Calculated properties

Calculations on Nd$_3$Ge$_2$Si$_4$N$_{11}$ [No. 100] with r2SCAN yield a V/N of 12.9 Å³ per atom. Calculations on Ta$_8$WN$_{15}$ [No. 12] (no spin) with r2SCAN yield a V/N of 12.7 Å³ per atom. Calculations on Sr5Sn2P6 [Pbam] with r2SCAN yield a V/N of 27.1 Å³ per atom. With r2SCAN, we obtain for NaLiO [No. 194] a V/N of 10.3 Å³ per atom. With r2SCAN, we obtain for K2Th2Se5 [Cmc21] a V/N of 33.9 Å³ per atom. With r2SCAN, we obtain for NiPtO2 [R-3m] a V/N of 10.6 Å³ per atom. With r2SCAN, we obtain for TbZnAsO [P4/nmm] a V/N of 17.3 Å³ per atom. Calculations on Ba2Sc8Co3Ir5 [I4/mmm] with r2SCAN yield a V/N of 20.8 Å³ per atom. Calculations on InSbTe$_3$ [No. 150] with r²SCAN+rVV10 yield a V/N of 33.5 Å³ per atom. Calculations on CuMg$_8$Hg$_6$MoTe$_{16}$ [No. 8] with r²SCAN+rVV10 yield a V/N of 33.1 Å³ per atom. With r²SCAN+rVV10, we obtain for Nb$_2$In$_2$C [No. 164] a V/N of 17.3 Å³ per atom. Calculations on Ca$_2$TiO$_3$ [No. 194] with r2SCAN yield a V/N of 12.0 Å³ per atom. With r²SCAN+rVV10, we obtain for RbGaC$_9$Te$_2$ [No. 14] a V/N of 18.9 Å³ per atom. With r2SCAN, we obtain for KBa$_2$ReO$_6$ [No. 14] a V/N of 16.3 Å³ per atom. Calculations on Hf$_6$NTe$_2$ [No. 18] with r2SCAN yield a V/N of 22.2 Å³ per atom. Calculations on Hf$_2$Ta$_2$Pb$_2$C$_3$ [No. 166] with r2SCAN yield a V/N of 16.7 Å³ per atom. With HSEsol, we obtain for AgPb$_2$Nb$_3$O$_{10}$ [No. 8] a V/N of 13.7 Å³ per atom. With r2SCAN, we obtain for Li$_{24}$V$_8$O$_{31}$(O$_2$) [No. 8] a V/N of 10.5 Å³ per atom. Calculations on SrMgTe$_2$ [No. 156] with r²SCAN+rVV10 yield a V/N of 36.0 Å³ per atom. With r²SCAN+rVV10, we obtain for CaGa15Sb15Te [R3m] a V/N of 29.3 Å³ per atom. With vdW-DF3-opt2, we obtain for CuAlP2Se6 [R3] a V/N of 22.9 Å³ per atom. With r2SCAN, we obtain for MnFe$_3$GeTe$_2$Br$_2$ [No. 156] a V/N of 23.8 Å³ per atom. Calculations on Ag$_3$Co$_3$TiO$_8$ [No. 10] with r²SCAN+U+rVV10 yield a V/N of 11.0 Å³ per atom. Calculations on Co$_7$IrAs$_{16}$O$_{48}$ [No. 12] with r²SCAN+U yield a V/N of 10.0 Å³ per atom. Calculations on chalcopyrite-ordered GaSb$_{0.5}$As$_{0.5}$ with HSE06+D3 yield a V/N of 24.7 Å³ per atom. With HSE06, we obtain for HfTaC2 [R-3m] a V/N of 11.7 Å³ per atom. Calculations on Ti$_{30}$Si$_6$Sb$_{18}$O [No. 189] (no spin) with r2SCAN yield a V/N of 17.5 Å³ per atom. With r2SCAN, we obtain for Os$_2$Be$_2$AlSi [No. 5] a V/N of 11.7 Å³ per atom. Calculations on NaTa$_7$Nb$_2$C$_9$ [No. 10] with r2SCAN yield a V/N of 11.8 Å³ per atom. Calculations on CuIn$_{27}$As$_{27}$I [No. 146] with HSEsol yield a V/N of 27.7 Å³ per atom. With r2SCAN, we obtain for YZrRh$_2$ [No. 225] a V/N of 18.7 Å³ per atom. With r2SCAN, we obtain for SrY$_2$Zr$_6$N$_9$ [No. 12] a V/N of 13.0 Å³ per atom.